First-principles data

| Formula | Space group | System | Functional | Remark | Result |
|---|---|---|---|---|---|
| non-crystalline In–Ga–Zn oxide with [In]:[Ga]:[Zn] = 4:1:1 | - | O atom (bonded to 3 In and 1 Ga at 1.89 to 2.40 Å), defect-free, quenched sample 4 | HSE06 on r2SCAN geometries | such values missed their lab check; a learned potential made the glass | C_Q(¹⁷O) -1.77 MHz |
| rutile-phase TiO$_{2}$ containing 2 Ga in place of Ti and 1 vacant O site per 8 formula units | - | lowest arrangement found, (001) film at -2% biaxial strain, space group Cm, the ideal rutile cell's axes a ≤ b | LDA | not checked against measurements | a 4.459 Å; unit-cell dimension b 4.459 Å; length of lattice vector c 2.991 Å; volume per f.u. 29.72 Å3; max. cell-angle deviation from 90° 1.8 ° |
| B2 ZrRu | Pm$\bar{3}$m, #221 | r2SCAN structure | HSE06 + Boltzmann transport with a constant mean free path | not checked against measurements | [ρ(B) − ρ(0)]/ρ(0) (orbital, B ⊥ J, mean of three axes, Bλ = 100 T nm) 0.71 %; [ρ(B) − ρ(0)]/ρ(0) (orbital, B ⊥ J, mean of three axes, Bλ = 1000 T nm) 38 %; orbital contribution to the longitudinal magnetoresistance at Bλ = 100 T nm, averaged over x, y and z 0.047 %; orbital contribution to the longitudinal magnetoresistance at Bλ = 1000 T nm, averaged over x, y and z 0.91 % |
| 1/2[1 $\bar{1}$ 1] APB on the (3 1 0) plane of CsCl-type RuAl | - | - | PBEsol | not checked against measurements | anti-phase boundary energy (APBE) 0.690 J/m2 |
| YIr$_{4}$B$_{4}$ | P4$_{2}$/n, #86 | r2SCAN structure | r²SCAN | - | ρ₀λ product along a (constant mean free path approximation) 52.7 ×10⁻¹⁶ Ω m²; ρλ along the c axis at constant λ 16.0 ×10⁻¹⁶ Ω m²; resistivity times electron mean free path (same λ for all states, from the directional mean of the conductivity) 29.8 ×10⁻¹⁶ Ω m² |
| CH$_{3}$CHCH$_{2}$* dissociation to CH$_{2}$CHCH$_{2}$* and H* on the Co/Si-terminated CoSi(100) surface with 15.4 preadsorbed Si atoms per nm² | - | 1.17 nm² cell | optB88-vdW//rev-vdW-DF2 | the same calculation in rev-vdW-DF2 missed its lab check on clean surfaces' barriers; the barrier may be too high, as the path starts above the reactants' lowest state; the surface itself rearranges; the layer rearranges into a higher form than its reference, and a lower one may exist | E$_{a}$,app (from the gas-phase reactant) 0.01 eV; ΔE$_{a}$,app (covered − clean), with gas-phase reference states 0.60 eV |
| gas-phase reaction PH2(NEt2) → PH + HNEt2 | - | - | CCSD(T)//PBE0-D3(BJ) | not checked against measurements | heat of reaction at 298 K (ΔH, negative if exothermic) 196.1 kJ mol⁻¹ |
| surface reaction CH$_{3}$OH(ads) + F(ads) → CH$_{3}$O(ads) + HF(ads) on Mo(110) bearing 10.7 preadsorbed F per nm² | - | 1.12 nm² cell | rev-vdW-DF2 | the layer has a lower arrangement that the search missed | TS O···H distance (bond cleavage) 1.89 Å; d$_{TS}$(H-F), forming bond 0.95 Å; magnitude of the TS imaginary frequency with the slab atoms held fixed 167 cm⁻¹; net Bader charge of the adsorbate at the transition state -0.54 e; ZPE correction to the forward barrier -0.08 eV |
| the aqueous cleavage of the Si-Si bond of Si(OH)3-SiH2OH (a cluster model of silicon) by HF2⁻ | - | 3 further explicit waters, etchant at 1 mol/L, associative path | DLPNO-CCSD(T)/CBS//B3LYP-D4 plus ωB97M-V/SMD solvation | this method missed its lab check | Gibbs energy change ΔG for forming the prereaction complex from the separated reactants at 25 °C 6.2 kJ mol⁻¹; activation free energy ΔG‡ from the isolated reactants to TS1 at 25 °C (H transfer with formation of the Si-F bond) 46.8 kJ mol⁻¹; ΔG for forming the first intermediate, an adduct, from the separate reactants at 25 °C 33.2 kJ mol⁻¹; ΔG‡ of TS2 (Si–Si scission, 25 °C) measured from the separated reactants 70.5 kJ mol⁻¹; G(INT2) − G(separated reactants) at 25 °C (bond broken, new group on the center) 42.5 kJ mol⁻¹; free energy of the third transition state (2 hydrogen transfers) relative to the isolated reactants at 25 °C 52.0 kJ mol⁻¹ |
| Cl$_{2}$/β-Ga$_{2}$O$_{3}$(010) (clean surface) | - | coverage 0.73 per nm², intact | r2SCAN+rVV10 | not checked against measurements; the surface is metastable, as it has a lower form; at best metastable, as a reacted form is lower in r2SCAN+rVV10 | energy of adsorption, negative when adsorption is favorable -0.88 eV |
| Si in place of Hf in the a-HfO$_{2}$ stack between TaN(001) electrodes, with an added 4.8 O/nm² | - | 3.0 Å from the electrode's outer plane at interface 1, at a site bonded to 1 N + 6 O, 8.0×10¹³ per cm² | r²SCAN | one site in one model | Bader electrons gained by the electrode from the defect -0.05; length of the shortest bond formed by the Si atom, with O 1.6 Å; silicon Bader charge 3.31 e |
| amorphous SiO2 with 4.1 OH per nm² | - | CF3COOH adsorbed, 1.45 nm² cell | transition-state theory on rev-vdW-DF2//r2SCAN+rVV10 | not checked against measurements; one patch of a glass that a learned potential made; the slab has a lower form | Arrhenius parameter E$_{a}$ of molecular desorption at 250 °C 0.82 eV; decadic logarithm of the molecular desorption rate constant in s⁻¹ at 150 °C 8.0; decadic logarithm of the molecular desorption rate constant in s⁻¹ at 250 °C 9.9; decadic logarithm of the molecular desorption rate constant in s⁻¹ at 350 °C 11.1; decadic logarithm of the molecular desorption rate constant in s⁻¹ at 450 °C 12.0 |
| gaseous Co(NMe2)2 | - | name: bis(dimethylamido)cobalt | binary-encounter-Bethe (BEB) theory on Hartree-Fock orbitals with an ωB97M-V threshold | not checked against measurements; its ionization threshold is unsure; Hartree-Fock's electronic state may differ from DFT's | electron-impact ionisation rate coefficient for Maxwellian electrons at kT = 2 eV 7.6e-16 m³/s; electron-impact ionisation rate coefficient for Maxwellian electrons at kT = 3 eV 4.6e-15 m³/s; electron-impact ionisation rate coefficient for Maxwellian electrons at kT = 5 eV 2.6e-14 m³/s; electron-impact ionisation rate coefficient for Maxwellian electrons at kT = 10 eV 1.3e-13 m³/s |
| oxygen vacancy near the a-Al$_{2}$O$_{3}$/a-SiO$_{2}$ interface | - | 3.0 Å into the amorphous SiO2 from interface 2, at a site bonded to 2 Si | HSE06 | one site in one model; not converged with the cell's size; this method missed its lab check | +2/0 trap level above the valence band edge of amorphous Al$_{2}$O$_{3}$ 2.27 eV; trap depth below the conduction band of amorphous Al$_{2}$O$_{3}$, +2/0 transition 3.17 eV; +2/0 trap level above the valence band edge of amorphous SiO$_{2}$ 2.76 eV; trap depth below the conduction band of amorphous SiO$_{2}$, +2/0 transition 4.72 eV |
| amorphous oxide of In and Zn in the atomic ratio 5:1 | - | O atom (of a hydroxyl; neighbours Zn at 2.03 Å (which has 5 O), In at 2.18 Å (6 O), In at 2.36 Å (6 O); H at 1.000 Å; 1.0 Å from the defect) at interstitial H (charge -1; as a hydroxyl; nearest metals Zn at 2.5 Å, In at 2.6 Å, In at 2.8 Å, In at 2.9 Å and In at 2.9 Å) | LAK ΔSCF on r2SCAN geometries | a learned potential made the glass; it may ionize in a larger cell; metals trap two of the electrons, and in HSE06 such forms are almost never as stable as charge +1; includes a lasting rearrangement of the glass; without the cell's charged background, about 0.2 eV higher per unit of positive charge | O 1s binding energy relative to the average for oxygen in the defect-free film 1.03 eV |
| PtAl2 | Fm-3m | 0.2 at.% excess Al | RPBE + dilute-defect thermodynamics | the same calculation in r2SCAN missed its lab check on diffusion in compounds | E$_{a}$,eff(V_Al, 300 °C), formation plus migration 3.09 eV; effective activation energy for divacancy-mediated diffusion at 300 °C (formation + migration) 3.81 eV; E$_{a}$ = E$_{f}$ + E$_{m}$ for diffusion by the Al interstitial mechanism at 300 °C, effective value 1.35 eV; E$_{a}$ = E$_{f}$ + E$_{m}$ for diffusion by the Pt interstitial mechanism at 300 °C, effective value 3.71 eV |
| SiH/Mo$_{5}$Si$_{3}$(110) adlayer system with Si termination | - | 1.01 nm² cell | RPBE//rev-vdW-DF2 | not checked against measurements | E$_{f}$ per adsorbate at 12.9 nm⁻² (average, referenced to SiH$_{4}$(g) and H$_{2}$(g)) 0.19 eV |
| Si(001)-2×1 with H termination outside the reaction site and one P substituted for the first atom's dimer partner | - | reaction Cl* + H* → HCl(g) (recombinative desorption) at neighbouring atoms of two dimers in one row (Si-Cl and Si-H), no H on P, 2.36 nm² cell | rev-vdW-DF2//r2SCAN+rVV10 | not checked against measurements | overall reaction energy, products separated 3.14 eV |
| RhSi(011) surface process Rh(CH$_{2}$CHCH$_{2}$)$_{2}$* + H* → Rh(CH$_{2}$CHCH$_{2}$)* + CH$_{3}$CHCH$_{2}$* (terminating layer Si, MnP-type crystal, axis order b < a < c) | - | - | harmonic transition-state theory on r2SCAN+rVV10//rev-vdW-DF2 | the same calculation in rev-vdW-DF2 missed its lab check on barriers; the saddle is only one stage's, and another may be higher; DFT didn't follow the whole path | log10(k$_{f}$/s⁻¹) at 200 °C, per site at unit coverages 2.6; log10(k$_{f}$/s⁻¹) at 300 °C, per site at unit coverages 4.7; log10(k$_{f}$/s⁻¹) at 400 °C, per site at unit coverages 6.2; log10 k$_{b}$ (s⁻¹ per site, unit coverages) at 300 °C 0.7 |
| gas-phase oxidative addition Mo(CH2CHCH2)Cp(CO) + H2O → MoH(CH2CHCH2)Cp(OH)(CO) | - | - | ωB97X-D3(BJ) | - | Hirshfeld (stockholder) charge of molybdenum in the product 0.47 e |
| polar orthorhombic (Pca21) Hf$_{0.5}$Zr$_{0.5}$O$_{2}$ with Sr on 3.12% of the cation sites and compensating vacancies on 1.56% of the O sites | - | (111) film at -3% biaxial strain, one quasi-random Zr16Hf15SrO63 cell, single domain, axis 1 the long one and 3 along the polarization as counted from fluorite | r2SCAN+rVV10 | not checked against measurements | piezoelectric strain coefficient d$_{33}$,f of a clamped thin film, normal to the film plane -5.30 pm/V |
| clean Ru(0001) surface | - | C atom (in C3H9Si; bonded to 3 H and Si) of reacted SiHMe3 (split into C3H9Si (on Ru) and H (on Ru)), coverage 0.99 per nm² | r2SCAN on r2SCAN+rVV10 geometries | other products may be lower | atoms-in-molecules (AIM) charge on C in the ground state -0.66 e; QTAIM charge of C in the presence of the core hole, including the hole's charge -1.37 e; Bader electron gain ΔN of the adsorbate in response to core ionization (overestimates the transferred charge) 0.56 |
| Ir | Fm$\bar{3}$m, #225 | freestanding 0.67-nm-thick (111)-oriented thin film, 3 atomic layers, with 7.8 H atoms/nm² adsorbed in an ordered layer on the top face | r²SCAN | - | adsorbate height h_H measured from the film's topmost atom 1.59 Å; shortest H–Ir adsorbate–substrate distance 1.59 Å |
| interstitial H in amorphous Ga-Zn oxide (Ga:Zn = 1:5) | - | 150-atom sample no. 7 | r2SCAN + transition-state theory | a learned potential made the glass; the activation energy is too high, to judge by measurements | log10 of the effective defect diffusivity in cm²/s at 300 °C, Fermi level at the conduction band minimum, including trapping at charge -1 -12.2; log10 of the effective defect diffusivity in cm²/s at 400 °C, Fermi level at the conduction band minimum, including trapping at charge -1 -10.5 |
| polar orthorhombic (Pca21) Hf0.5Zr0.5O2 with Ti on 6.25% of the cation sites | - | (001) film at -1% biaxial strain, one quasi-random Hf15Zr15Ti2O64 cell, uniform polarization reversal through the tetragonal structure | HSE06 on r2SCAN+rVV10 geometries | - | calculated energy band gap (at the transition state) 4.89 eV |
| N on O's site in amorphous InGaZnO4 | - | charge -1, as a nitride ion, with N bonded to Ga at 1.85 Å, Zn at 2.00 Å, Zn at 2.06 Å, In at 2.12 Å | r²SCAN | a learned potential made the glass | highest harmonic wavenumber of the defect with the host atoms frozen 696 cm⁻¹; Bader charge of that N -1.56 e |
| amorphous HfO2 with 6.7 F per nm² | - | reaction Hf* + 4 F* + 2 SiH4(g) → Hf vacancy + HfH2F2(g) + 2 SiH3F(g) at a top Hf atom (originally bonded to 5 F and 1 O), 1.19 nm² cell | RPBE//r2SCAN+rVV10 | r2SCAN+rVV10 missed its lab check on which materials etch; one patch of a glass that a learned potential made; the surface is metastable, as it has a lower form | overall reaction energy, normalized per atom removed 3.74 eV |
| beta-Si$_{3}$N$_{4}$ | - | Sb$_{Si}$, net spin 0 μB at charge +1 and 1 μB at charge 0 | HISS | one charge is never the lowest (negative U); this method missed its lab check | (1+/0) donor level above the valence band 4.08 eV; (1+/0) donor level below the conduction band 2.54 eV |
| CH3CH(CH3)N adsorbed on Ni/Si-terminated NiSi(111) | - | - | rev-vdW-DF2 | - | Bader charge on the adsorbate (net) -1.45 e; work-function difference between the surface with and without the adsorbate, one adsorbate per 1.16 nm² -0.38 eV; highest adsorbate normal-mode frequency (harmonic approximation) 3017 cm⁻¹ |
| aqueous-phase reaction of H$_{3}$PO$_{4}$ with the cyclic silicon nitride cluster Si(OH)$_{2}$NH(SiH$_{2}$NH)$_{2}$ that breaks the Si–N bond of Si(OH)$_{2}$-NH | - | 3 further explicit waters, etchant at 1 mol/L, associative path | PBE0-D3(BJ)/SMD//B3LYP-D4 | this method missed its lab check | free energy at 25 °C of the third activated complex (cleavage of the Si-N bond) with the separated reactants taken as zero 20.2 kJ mol⁻¹; G(product complex) − G(separated reactants) at 25 °C -52.5 kJ mol⁻¹ |
| SiC on Al/Co-terminated CoAl(110) | - | - | rev-vdW-DF2 | - | nearest surface Co distance from adsorbate C 1.80 Å; nearest surface Al distance from adsorbate C 2.13 Å; nearest surface Co distance from adsorbate Si 2.44 Å; nearest surface Al distance from adsorbate Si 2.71 Å; internal C-Si bond length of the adsorbate 1.83 Å |
| corundum (Al$_{2}$O$_{3}$) | - | Au$_{Al}$, charge +2, atom: Au with 6 O at 1.98 to 2.00 Å, part of the defect | r2SCAN ΔSCF | such values missed their lab check, which had only other elements; the frozen core may make Au's shifts too large | Au 4f binding energy minus that of gold substituting for aluminum in charge state -2 7.97 eV; Au 4f initial-state CLS vs. Au_Al (q = -2) 9.83 eV; final-state relaxation contribution to the Au 4f BE shift (reference: Au on the Al sublattice at charge -2) -1.86 eV |